Computed values

formula, case, functional, remark, result
aqueous cleavage of the Si-O bond of SiF3-OAs(OH)2 (a cluster model of arsenic-doped oxide) by HF with H3O⁺, "3 additional explicit water molecules, 1 M preassociated etchant, associative pathway", ωB97M-V/SMD//B3LYP-D4, this method missed its lab check, Gibbs free energy change for forming the third intermediate (adduct) from the isolated reactants at 25 °C -0.5 kJ mol⁻¹; Gibbs free energy change at 25 °C on going from the separated reactants to transition state 4 (breaking of the Si-O bond) 20.2 kJ mol⁻¹; Gibbs energy ΔG of the post-reactive complex relative to the reactants at infinite separation (25 °C) -1.7 kJ mol⁻¹
amorphous In-Zn oxide (In:Zn = 2:1), "In atom (neighbours O at 2.05, 2.12, 2.15 and 2.35 Å; nearest metal In at 3.25 Å; 1.46 Å from the defect) with the most spin in its sphere at an O vacancy (charge +1; the missing O was bonded to 3 In; nearest metals In at 1.5 Å, In at 1.9 Å, In at 3.4 Å, Zn at 3.5 Å and In at 3.5 Å)", LAK on r2SCAN geometries, a learned potential made the glass; it may ionize in a larger cell; this form is never the stable one in HSE06, s-orbital spin population in the atom's PAW sphere 0.080 electrons; spin-up minus spin-down p occupancy of the atom's PAW sphere 0.078 electrons; net spin of d character in the atom's projector augmented-wave sphere 0.006 electrons
Cl-covered Si(001)-2×1, "reaction P(SiH3)3(g) + Cl* → P(SiH3)2* + SiH3Cl(g) (exchange with a surface group; the two bonds swap partners) at a surface Ge atom next to Si, 2.36 nm² cell", transition-state theory on RPBE//r2SCAN+rVV10, not checked against measurements, "log10 of the number of barrier crossings per second per free site from the gas at 1 Torr, 400 °C -21.5; log10 of the number of barrier crossings per second per free site from the gas at 1 Torr, 600 °C -16.8; log10 of the number of barrier crossings per second per free site from the gas at 1 Torr, 800 °C -13.9; log10 of the number of barrier crossings per second per free site from the gas at 1 Torr, 1000 °C -11.8"
amorphous Si3N4 surface with 4.3 NH2 nm⁻² and 4.3 NH nm⁻², "reaction [CH3O3S]* + Ru(tmm)(CO)3 → [CH3O3S]Ru(tmm)(CO)2* + CO (Ru(tmm)(CO)3 = tricarbonyl(trimethylenemethane)ruthenium) at a full inhibitor layer of methanesulfonic acid (bound by MeSO3H + NH2* → CH3SO3* + NH3; 3.4 per nm²), less one molecule per cell,, A = 1.16 nm² per cell", ωB97M-V//r2SCAN+rVV10, not checked against measurements; its edge-sharing tetrahedra may be unusually reactive; one patch of a glass that a learned potential made; the slab has a lower form, "reaction energy with the products still adsorbed, referenced to the separated reactants 0.48 eV; energy of the separated products relative to the separated reactants 0.67 eV"
sinoite (disilicon dinitride oxide), "Al-vacancy pair (Al_Si–Vac_N), charge -1, spin 1/2, about C1 symmetry, nucleus: Al with 1 O at 1.73 Å and 2 N at 1.85 to 1.86 Å, part of the defect, 2.69 Å from the atom with the most spin", r2SCAN on HSE06 geometries, the isotropic part lacks core polarization, isotropic hyperfine parameter a for ²⁷Al -39.5 MHz; b(²⁷Al) = (A_∥ − A_iso)/2 5.36 MHz
freestanding polar orthorhombic (Pmn2_1) HfO2 (110) slab with 5 cation layers, "indices for (a, b, c) = (3.4, 5.1, 3.8) Å, 4 H2O(ads) per 47 Å² on each side", one-shot HSE06 on r2SCAN+rVV10 orbitals and geometries, not checked against measurements; sensitive to the arrangement of H, "ionisation energy minus that of the adsorbate-free film (taken from the bulk valence band edge, mean of both sides) -1.34 eV"
α-alumina, "Ge-H pair (Ge_Al–H_i), ground-state structure at each charge state q", hybrid DFT (HSE06), the supercell may bias an open shell's anisotropy; not checked against measurements, "lowest principal value of the defect elastic dipole, q = -1, Fermi energy at the valence-band maximum (expansion positive) 9.3 eV; intermediate principal double-force moment of the defect (elastic dipole, positive = expansive), charge -1, Fermi level at the top of the valence band 25.5 eV; largest elastic dipole eigenvalue at charge -1, Fermi energy at the valence-band maximum (positive if the lattice expands) 25.5 eV"
bare W(110), "I atom (bonded to Hf, and to 3 W of the surface; one of 2 alike) of intact adsorbed HfI4, coverage 0.88 per nm²", RPBE ΔSCF on r2SCAN+rVV10 geometries, "its lab check passed, but had no case like this; partly dissociated, with a bond stretched by over 18%", BE(I 3d5/2) relative to the Fermi edge with single-line experimental calibration 620.51 eV
AlN(0001) with 3/4 ML NH2 and 1/4 ML NH3 on the top-layer Al atoms, "MoO2Br2 adsorbed, A = 1.00 nm² per cell", r2SCAN+rVV10, includes a surface proton's move; the polar slab has an unscreened field, "shortest adsorbate–surface Mo–N distance (Mo of the adsorbate, N of the surface) 1.81 angstrom; shortest adsorbate–surface O–H distance (O of the adsorbate, H of the surface) 1.55 angstrom; maximum adsorption-induced Mo–Br bond stretching in the molecule 18 %; Q_Bader(adsorbate) -0.77 e"
"Si(100)-p(2×2) (clean, buckled dimers)", "O atom (bonded to C; O-C 1.15 Å; one of 2 alike) of intact adsorbed Co(CO)3(NO), θ = 0.85 nm⁻²", r2SCAN ΔSCF on r2SCAN+rVV10 geometries, "its lab check passed, but had no case like this; less sure, as electrons probably drifted into a level that the hole pulls down", oxygen 1s ionisation energy referred to the adsorbate-free surface's vacuum level after calibration against a single measured line 537.87 eV
"Hf0.5Zr0.5O2:Ga (Pca2₁, 6.25% cation-site substitution, 1.56% of O sites vacant for charge balance)", "(001) thin film under -1% epitaxial strain, equal biaxial, one Hf15Zr15Ga2O63 SQS supercell, single-domain, Cartesian 1 along the longest lattice vector of the polar cell, 3 along +P with fluorite as the zero of polarization", DFT (PBEsol), not checked against measurements, "effective piezoelectric coefficient d33,f of a clamped film along the film normal -1.94 pm/V"
the gas-phase reaction BMe2(SiMe3) → BMe2 + SiMe3, -, r2SCAN-D4//PBE0-D3(BJ), not checked against measurements, bond dissociation enthalpy at 298 K 321.8 kJ mol⁻¹
a-In-Zn-O (cation ratio In:Zn = 1:2), "O atom (bonded to 1 In and 2 Zn at 1.88 to 2.12 Å), quenched, defect-free, sample ID 2", LAK on r2SCAN geometries, such values missed their lab check; a learned potential made the glass, ¹⁷O quadrupolar coupling constant C_Q 3.50 MHz
interstitial H in a stack of amorphous HfO2 between Ti3AlC(001) electrodes, "0.9 Å from the electrode's outer plane at interface 1, 7.2×10¹³ per cm²", DFT (PBEsol), one site in one model; the oxide holds a little charge at the Fermi level; only its sign was checked against measurements, "change in electron barrier height, ΔΦ_B,n (positive = higher EWF) 0.03 eV"
Si at the Σ5 (001) twist GB in bcc Mo, area per solute atom of 0.99 nm², DFT (r2SCAN), not checked against measurements, E(solute at its as-cleaved free-surface site) − E(solute on a substitutional site in bulk Mo) -1.32 eV
amorphous In-Ga-Zn oxide (In:Ga:Zn = 1:3:6), "Zn atom (neighbours O at 1.93, 1.98 and 2.03 Å; H at 1.73 Å; nearest metal Zn at 3.04 Å; 1.73 Å from the defect) at an O vacancy holding one H (charge 0; as H on metal; the missing O was bonded to 1 Ga and 3 Zn; nearest metals Ga at 1.8 Å, Zn at 1.9 Å, Zn at 2.4 Å, Zn at 2.7 Å and Ga at 2.9 Å)", HSE06 on r2SCAN geometries, a learned potential made the glass; it may ionize in a larger cell; this form is never the stable one in HSE06, s-orbital spin population in the atom's PAW sphere 0.020 electrons; spin-up minus spin-down p occupancy of the atom's PAW sphere 0.019 electrons; net spin of d character in the atom's projector augmented-wave sphere 0.004 electrons